According to r2SCAN meta-GGA, a neutral missing fluorine atom (site 1 of 2) in post-perovskite sodium zinc fluoride (Cmcm, #63) (30-atom host supercell) has an avg. 1NN radial relaxation around the defect (+ outward, − inward) of -0.129 Å and a maximum host-atom displacement of 0.138 Å. According to r2SCAN meta-GGA, a neutral missing carbon atom (site 2 of 6) in Ta3MoSi2C6 (P3m1, #156) (48-atom host supercell) has an avg. 1NN radial relaxation around the defect (+ outward, − inward) of -0.185 Å and a maximum host-atom displacement of 0.258 Å. At the r2SCAN+D3(BJ) level, a neutral Zr vacancy in ZrPt2Se4Te2 (P3m1) (36-atom cell) shows an avg. 1NN radial relaxation around the defect (+ outward, − inward) of 0.068 Å and a maximum host-atom displacement of 0.327 Å. At the r2SCAN meta-GGA level, a neutral missing phosphorus atom (next to 2 Ga and 2 In) in In3GaP2As2 (P-4m2, #115) (32-atom host supercell) shows an avg. 1NN radial relaxation around the defect (+ outward, − inward) of -0.115 Å and a maximum host-atom displacement of 0.696 Å. At the r2SCAN meta-GGA level, a neutral Ti vacancy in Ti2NbSn (Fm-3m) (32-atom cell) shows an avg. 1NN radial relaxation around the defect (+ outward, − inward) of -0.080 Å and a maximum host-atom displacement of 0.086 Å. At the r2SCAN meta-GGA level, a neutral missing sulfur atom (site 1 of 2) in BaLaMn2S5 (P4/mmm, #123) (36-atom host supercell) (remark: not the ground state) shows an avg. 1NN radial relaxation around the defect (+ outward, − inward) of 0.290 Å and a maximum host-atom displacement of 0.290 Å. According to r2SCAN meta-GGA, a neutral missing tin atom (site 1 of 5) in Sn5C3Ge2 (P3m1, #156) (30-atom host supercell) has an avg. 1NN radial relaxation around the defect (+ outward, − inward) of 0.392 Å and a maximum host-atom displacement of 0.482 Å. According to r2SCAN meta-GGA, a neutral bismuth-on-gallium antisite defect in Nb2Co2GaBi (I-42d, #122) (24-atom host supercell) has an avg. 1NN radial relaxation around the defect (+ outward, − inward) of 0.090 Å and a maximum host-atom displacement of 0.111 Å. According to r2SCAN meta-GGA, a neutral missing iridium atom in NaCaIrH6 (F-43m, #216) (72-atom host supercell) has an avg. 1NN radial relaxation around the defect (+ outward, − inward) of -0.602 Å and a maximum host-atom displacement of 0.602 Å. According to r2SCAN meta-GGA, a neutral missing nitrogen atom in Sr2RuGaN (P4/mmm, #123) (30-atom host supercell) has an avg. 1NN radial relaxation around the defect (+ outward, − inward) of 0.087 Å and a maximum host-atom displacement of 0.087 Å. At the r2SCAN meta-GGA level, a neutral Al vacancy (site 3 of 3) in InAl5P6 (C222) (24-atom cell) shows an avg. 1NN radial relaxation around the defect (+ outward, − inward) of 0.006 Å and a maximum host-atom displacement of 0.069 Å. At the GGA-PBEsol level, a neutral iron-on-chromium antisite defect in CrRuFeGe (R3m, #160) (32-atom host supercell) shows an avg. 1NN radial relaxation around the defect (+ outward, − inward) of 0.003 Å and a maximum host-atom displacement of 0.016 Å.